At the r²SCAN level, NbS (space group No. 187) (DFT-r2SCAN optimised crystal structure) shows a specific Sharvin conductance, (0001) plane of 1.07 ×10¹⁵ S/m², a specific Sharvin conductance, (10-10) plane of 0.813 ×10¹⁵ S/m², a specific Sharvin conductance, (11-20) plane of 0.817 ×10¹⁵ S/m² and a specific Sharvin conductance, (10-11) plane of 0.941 ×10¹⁵ S/m². According to ωB97M-V//ωB97X-D3(BJ), the gas-phase fragmentation of In(AsH3) into atomic indium and AsH3 (remark: not checked against measurements) has a D_0 of -0.04 eV. At the transition-state theory on RPBE with PBEsol's prefactor level, a single Ru adatom at an A step (with a square microfacet) of Ru(0001) (remark: the same calculation in r2SCAN+rVV10 missed its lab check on barriers) shows a rate constant k(25 °C) per path for descent of the step by hopping of 0.0010 s⁻¹, a rate constant k(100 °C) per path for descent of the step by hopping of 1.4 s⁻¹, a rate constant k(250 °C) per path for descent of the step by hopping of 4800 s⁻¹ and a rate constant k(400 °C) per path for descent of the step by hopping of 450000 s⁻¹. According to scalar-relativistic r²SCAN, the isolated neutral Fe–Kr diatomic system (lowest-lying state found, measured from the free-atom dissociation limit) (remark: not checked against measurements) has an E_int at R = 1.2 Å of 46.94 eV, an E_int at R = 1.3 Å of 30.83 eV, an E_int at R = 1.4 Å of 20.37 eV, an E_int at R = 1.5 Å of 13.55 eV, an E_int at R = 1.6 Å of 9.105 eV and an E_int at R = 1.8 Å of 4.123 eV. At the r²SCAN ΔSCF level, a Zn atom (neighbours O at 1.94, 1.97 and 1.98 Å; H at 1.62 Å; nearest metal Ga at 2.91 Å; 1.62 Å from the defect) at interstitial H (charge -1; as H on metal; nearest metals Zn at 1.6 Å, Ga at 1.7 Å, Zn at 3.0 Å, Zn at 3.2 Å and Ga at 3.3 Å) in InGaZnO4 in the amorphous state (remark: not checked against measurements; a learned potential made the glass; usually not the lowest form at this charge; without the cell's charged background, about 0.2 eV higher per unit of positive charge) shows an E_B(Zn 2p) − ⟨E_B(Zn 2p, defect-free film)⟩ of -0.01 eV. According to HSE06 on r²SCAN+rVV10 geometries, a 5-layer stack of WS2 in AbA BcB CaC AbA BcB stacking (sites lettered from the bottom, anions in capitals) (remark: not checked against measurements) has a theoretical electronic band gap of 1.61 eV. According to r²SCAN, Au on Cu's site at the extrinsic stacking fault on (111) in Cu (space group No. 225) (remark: this method missed its lab check) has a change in fault energy per 1% of sites, estimated for a dilute random solid solution of -0.3 mJ/m². According to ωB97M-V/SMD//B3LYP-D4 with no outer waters, the monocation [ZnF(H2O)5]⁺ in water solution (octahedral, S = 0) has a q_IAO(Zn) of 1.58 e, an intrinsic atomic orbital (IAO) partial charge of the F ligand of -0.88 e, a mean q_IAO per H₂O ligand of 0.06 e and a maximum hydrogen IAO charge of 0.432 e.